cubic diamond (carbon), sulfur-vacancy complex (S_{C}–V_{C}), charge -2, atom: S with 6 C at 2.00 Å, part of the defect | r2SCAN ΔSCF (remark: such values missed their lab check, which had only other elements; one k-point can split like atoms by about 0.3 eV) | S 2p core-level binding energy shift relative to substitutional S on the C site in charge state +2 -7.92 eV | initial-state term of ΔE_B(S 2p) (reference: S on the C site, defect charge +2) -7.71 eV | S 2p XPS shift due to final-state effects (referenced to sulfur substituting for carbon in the +2 charge state) -0.21 eV
m-hafnium(IV) oxide, lutetium–sulfur complex (Lu_{Hf}–S_{O}), charge +1, on the O site with 3 Hf at 2.04 to 2.14 Å, atom: S with 1 O at 1.72 Å, 3 Hf at 2.51 to 2.67 Å and 1 Lu at 2.69 Å, part of the defect | HSE06 ΔSCF on r2SCAN geometries (remark: such values missed their lab check, which had only other elements) | S 2p core-level binding energy shift relative to substitutional S on the O site in charge state 0 2.99 eV
amorphous Al2O3/monolayer MoS2 stack, added S atom (bonded to 3 Al at 2.23 to 2.38 Å; 1.0 Å into the amorphous Al2O3 from the interface) at S on O's site (charge 0; 1.0 Å into the amorphous Al2O3 from the interface) in a stack | PBEsol ΔSCF on HSE06+D3(BJ) geometries (remark: atoms' shifts narrowly missed their lab check; one small model of the interface; includes this model's interface dipole) | S 2p core-level binding energy shift, referenced to the mean line inside monolayer MoS2 without the defect -1.70 eV | initial-state part of the S 2p shift (relative to the mean line inside the monolayer MoS2 without the defect) -2.55 eV | final-state (screening) part of the S 2p shift (relative to the mean line inside the monolayer MoS2 without the defect) 0.85 eV